Simulation summary

orthorhombic CuNiHf₂ in Amm2 by GGA-PBEsol → longest distance from Hf to its first shell of neighbours 2.735 Å
orthorhombic HfWSi₂O₈ in Imm2, (001) biaxial strain, ε = -1% by r2SCAN meta-GGA → longest distance from Hf to its first shell of neighbours 2.207 Å, strain normal to the (001) plane 0.567 %
monoclinic PtHfSe₄ in P2/m, (100) biaxial strain, ε = +1.5% by PBE+D3(BJ) → longest distance from Hf to its first shell of neighbours 2.684 Å, strain normal to the (100) plane -1.490 %
monoclinic Ti₂Hf₃N₅ in C2/m, (100) biaxial strain, ε = +0.75% by GGA-PBE → longest distance from Hf to its first shell of neighbours 2.273 Å, strain normal to the (100) plane -0.565 %
Sr2HfTiO6 in Pmm2, -3% biaxial strain in the (100) plane by GGA-PBEsol → longest distance from Hf to its first shell of neighbours 2.038 Å, strain normal to the (100) plane 1.617 %
HfO2 in Pca21, -2% biaxial strain in the (001) plane by GGA-PBE → longest distance from Hf to its first shell of neighbours 2.215 Å, strain normal to the (001) plane 1.249 %
orthorhombic TiHfSi₄ in Amm2, uniaxial strain ∥ [100]: -1% by GGA-PBEsol → longest distance from Hf to its first shell of neighbours 2.977 Å, mean transverse strain 0.295 %
Hf4TiC5 in Immm, +1.6% biaxial strain in the (100) plane by r2SCAN meta-GGA → longest distance from Hf to its first shell of neighbours 2.329 Å, strain normal to the (100) plane -0.705 %